DFT results

Task: estimate the vdW-DF-cx result for triclinic NaTbCl₄ in P1̄, triclinic.
Answer: formation energy from the elements -2.31 eV per atom

Q: What does DFT (PBE) give for tetragonal EuBi₂O₄I in P4/mmm, tetragonal?
A: The formation energy from the elements is -1.70 eV per atom.